Computed values

Calculations on La1 O6 Ru1 Sn1 Ti1 (F-43m) with SevenNet-0 (machine-learned potential) yield a heat of formation of -2.14 eV/atom.

With optB86b-vdW, we obtain for Ti2RhCu (P4/mmm) (remark: doubtful: it includes the strain energy of another functional's geometry) a heat of formation of -0.41 eV/atom.

With PET-OMat-S (machine-learned potential), we obtain for Ag1 Cu2 Pt1 (R-3m) a heat of formation of -0.03 eV/atom.

With PBE+U, we obtain for Cr2Si2O7 (C2/m) a heat of formation of -2.78 eV/atom.